First-principles data

Within r2SCAN, ZrNbGaGe$_3$ (C2) is found to have an incompressibility of 132 GPa.
TlPbCl$_3$ (Pnma) was studied in r2SCAN, where its incompressibility equals 21 GPa.
Zr$_3$O (R32) was studied in r2SCAN, where its incompressibility equals 141 GPa.
Within r2SCAN, NiCu$_6$Zn$_8$ (P$\bar{3}$m1) is found to have an incompressibility of 136 GPa.
Within r2SCAN+rVV10, Sr$_2$Ir$_3$Ge$_3$ (P6$_3$/mcm) is found to have an incompressibility of 89 GPa.
Within r2SCAN+U, Ba$_5$Fe$_5$In$_2$(SO$_4$)$_{12}$ (P$\bar{1}$) is found to have an incompressibility of 40 GPa.
Cu$_3$PTe$_4$ (I$\bar{4}$2m) was studied in r2SCAN+rVV10, where its incompressibility equals 62 GPa.
Within r2SCAN, LaTi$_3$NbN$_5$ (Pmmn) is found to have an incompressibility of 237 GPa.
Within LDA, TiVB$_2$C (R$\bar{3}$m) is found to have an incompressibility of 303 GPa.
Within r2SCAN, Ag5CuV2O8 (P1) is found to have an incompressibility of 70 GPa.
Within r2SCAN, PbSn$_3$Mo$_4$O$_{16}$ (Pm) is found to have an incompressibility of 19 GPa.
Pd$_6$HgAl (Fm$\bar{3}$m) was studied in r2SCAN, where its incompressibility equals 168 GPa.